According to LDA, a freestanding sheet of Hf4S3TeSe4 (remark: doubtful: it includes the strain energy of another functional's geometry) has a mixing enthalpy ΔH_mix with respect to Hf4S3Se5 and Hf4S3Te5 in the same 2D structure of 1.572 meV per atom.